DFT-r2SCAN gives TiV₂NbO₈ (space group P2/m, no. 10) a density of states within about 0.4 eV of the Fermi energy of 0.357 states/eV per atom, a spin polarization near EF of 97.87 % and a largest local spin magnetic moment μ_spin of 1.413 μ_B.

DFT-PBEsol gives Sc₅NbRu₈In₂ (space group P2/m, no. 10) a density of states within about 0.4 eV of the Fermi energy of 0.777 states/eV per atom, a VRH shear modulus G of 76.99 GPa, a polycrystalline Young's modulus (Hill) of 201.6 GPa, a νH of 0.309, a polycrystalline longitudinal elastic wave velocity vl of 5.603 km/s and a vt (polycrystal) of 2.945 km/s.

SCAN gives ordered Hf₀.₂₅Ti₀.₇₅Se₂ (space group C2/m, no. 12) a density of states within about 0.4 eV of the Fermi energy of 0.201 states/eV per atom.

DFT-PBEsol predicts that SrPd₄O₈ (space group R-3m, no. 166) (-3% biaxial strain in the (0001) plane) (remark: doubtful: the average over energy may be far from the value at the Fermi level itself, and can even change the other way) has a density of states within about 0.4 eV of the Fermi energy of 0.836 states/eV per atom.